Simulation summary

* scission of surface-bound CHCCH into surface-bound CHC and CH on Rh(100): harmonic transition-state theory on r2SCAN+rVV10//rev-vdW-DF2 (remark: the same calculation in rev-vdW-DF2 missed its lab check on barriers) log10 of the forward rate constant in s⁻¹ at 200 °C 4.3, log10 of the forward rate constant in s⁻¹ at 300 °C 5.8, log10 of the forward rate constant in s⁻¹ at 400 °C 6.9, log10 of the site-normalized backward rate constant in s⁻¹ at unit coverages, 300 °C -2.5